Calculated properties

formula  space group  case  method  remark  result
Ca$_{2}$NBr  R$\bar{3}$m, No. 166  partner: Mg(0001)  PBEsol  -  work of adhesion to Mg(0001) by PBEsol 0.08 J/m²; wetting ratio with Mg(0001) by PBEsol 0.060; energy of the interface with Mg(0001) by PBEsol 1.05 J/m²
La$_{3}$Mn$_{4}$As$_{3}$O$_{4}$  P4/mmm, No. 123  transition: Néel  r2SCAN linear response  -  Curie-Weiss temperature by linear response -2633 K
HfCoNi  I4mm, No. 107  -  r²SCAN  the magnetic order is undecided  net magnetic moment 0.4 μB/atom
Sc$_{2}$CBr  P6$_{3}$/mmc, No. 194  partner: Mg(0001)  r²SCAN  -  work of adhesion to Mg(0001) by r2SCAN 1.78 J/m²